Calculated properties

PET-OMat-S+D3(BJ) (machine-learned potential) predicts that ZrGe5N8 (R-3m) has a lowest optical phonon at the zone centre (negative if imaginary) of 84.60 cm⁻¹.
PBE gives 3C-GeC (+3.6% strain applied along the [111] axis) a lowest optical phonon at the zone centre (negative if imaginary) of 595.8 cm⁻¹, a mean electronic relative permittivity of 8.421, a long-wavelength refractive index (mean over directions) of 2.902 and a birefringence (extraordinary less ordinary index) of 0.130.
GFN1-xTB (tight binding) predicts that SnSi<sub>2</sub> (I-4m2) has a lowest optical phonon at the zone centre (negative if imaginary) of 37.41 cm⁻¹.
LDA gives TaGeC<sub>2</sub> (P6<sub>3</sub>mc) a lowest optical phonon at the zone centre (negative if imaginary) of 49.13 cm⁻¹.
MACE-MPA-0 (machine-learned potential) gives Cu<sub>2</sub>InScO<sub>4</sub> (P-3m1) a lowest optical phonon at the zone centre (negative if imaginary) of 36.12 cm⁻¹.
MACE-MPA-0 (machine-learned potential) gives MnFePb<sub>4</sub> (I422) a lowest optical phonon at the zone centre (negative if imaginary) of -53.47 cm⁻¹.
GFN1-xTB (tight binding) gives SbGa<sub>3</sub>P<sub>4</sub> (R3m) a lowest optical phonon at the zone centre (negative if imaginary) of -29.42 cm⁻¹.
PBE+D3(BJ) predicts that HfTe<sub>2</sub> (P-3m1) has a lowest optical phonon at the zone centre (negative if imaginary) of 104.1 cm⁻¹.
MACE-MPA-0 (machine-learned potential) predicts that TaMoN2 (P4/mmm) has a lowest optical phonon at the zone centre (negative if imaginary) of -231.4 cm⁻¹.
r²SCAN gives BiCuSeO (P4/nmm) (at 7.5 gigapascals) a lowest optical phonon at the zone centre (negative if imaginary) of 53.99 cm⁻¹.
PBE gives a sheet of NbSe<sub>2</sub> (uniaxially strained in-plane by +0.5%, normal to a shortest lattice vector) a lowest optical phonon at the zone centre (negative if imaginary) of 124.1 cm⁻¹.
PBE predicts that Al<sub>2</sub>PSb (R3m) ((0001) in-plane biaxial strain of +1%) has a lowest optical phonon at the zone centre (negative if imaginary) of 75.84 cm⁻¹.